First-principles data

Task: estimate the HSE06-D3(BJ)//r2SCAN+rVV10 result for the reaction [C6H6N]* + InMe3 → Me* + [C6H6N]InMe2 (InMe3 = trimethylindium) at a full inhibitor layer of aniline (bound by aniline + OH* → C6H6N* + H2O; 4.2 per nm²), less one molecule per cell, on amorphous HfO2 with 6.7 OH per nm² (1.19 nm² cell) (remark: not checked against measurements; from a constrained structure, not a true saddle; one patch of a glass that a learned potential made; the products lie above the transition state).
Answer: ETS − E(separated reactants) 0.32 eV